crystal & symmetry & functional & remark & top zone-centre optical mode [cm-1] \\
\hline
Rb3MnH6 & Fm-3m & PET-OMat-S (machine-learned potential) & without LO-TO splitting & 1645 \\
InNi$_4$Pd & P-6m2 & SevenNet-l3i5 (machine-learned potential) & without LO-TO splitting & 242 \\
ordered CdSe$_{0.5}$Te$_{0.5}$ & P-4m2 & DFT-r2SCAN & without LO-TO splitting & 165 \\
SnZr$_3$NbO$_{10}$ & R3m & MACE-MPA-0 (machine-learned potential) & without LO-TO splitting & 613 \\
PtNb$_2$Zr$_3$ & Cmmm & SevenNet-l3i5 (machine-learned potential) & without LO-TO splitting & 173 \\
Pb$_4$Pt$_4$PdNi$_3$ & Cm & SevenNet-l3i5 (machine-learned potential) & without LO-TO splitting & 180 \\
FeCo6Ga3 & P21/m & DFT-PBEsol & without LO-TO splitting & 296 \\
Ni$_7$PtB$_4$ & Cmm2 & DFT-PBEsol & without LO-TO splitting & 557 \\